Simulation summary

With r2SCAN, for the best-conducting or the mean polarisation, we obtain for Cs4Ag3Cl3 in R-3m (wavelength: 633, thickness: 10) a first plasmon energy Ep (best-conducting or mean polarisation) of 2.39 eV and a photon energy at which the interband ε2 reaches 1 for the best-conducting or the mean polarization of 0.53 eV.
With r2SCAN, for the best-conducting or the mean polarisation, we obtain for LiPd2Si in No. 225 a first plasmon energy Ep (best-conducting or mean polarisation) of 18.00 eV.